Calculated properties

Calculations on Ru2CaSrO6 (No. 121) (+1.2% isotropic strain within the (001) plane) with MACE-MPA-0 (machine-learned potential) yield an average volume per atom of 12.3 Å³/atom.